First-principles data

Task: estimate the PBE+D3 result for a neutral Ga vacancy (site 1 of 2) in InGaAlP3 [P3m1] (36-atom cell) (remark: doubtful: the moment doesn't fit the electron count, so bands are partly filled on this k-mesh).
Answer: net spin moment of the cell 1.245 μB and largest spin moment on one atom 0.379 μB

Q: What does TPSS give for neutral H at an interstitial site (Hᵢ) in MnS [R-3m] (28 atoms/cell)?
A: The net spin moment of the cell is 1 μB and the largest spin moment on one atom is 4.148 μB.